First-principles data

Ti2Ru in Cmcm, (110) slab, slab thickness = 8.9 Å | WC | calculated band-gap energy: 0.00 eV
YWN2 in Pnma, (001) slab, slab thickness = 5.2 Å | hybrid DFT (HSE06) | calculated band-gap energy: 0.00 eV
Fe3Ga, slab cut parallel to the (10-10) plane, around 13 angstroms thick, outermost iron swapped out for nickel | HSEsol | calculated band-gap energy: 0.00 eV
TiVW in P4/nmm | hybrid DFT (HSE06) | calculated band-gap energy: 0.00 eV
GaAlGe in F-43m, (110) slab, slab thickness = 11.0 Å | DFT (LDA) | calculated band-gap energy: 0.00 eV
YS2 in P21/c, (001) surface, 11.6 Å film | hybrid DFT (HSE06) | calculated band-gap energy: 2.31 eV
Mg5Rh6Cu in Immm, (001) slab, slab thickness = 19.4 Å | DFT (r2SCAN) | calculated band-gap energy: 0.00 eV
La3NiSn in P6_3/mmc, (10-10) slab, slab thickness = 19.2 Å | r²SCAN+rVV10 | calculated band-gap energy: 0.00 eV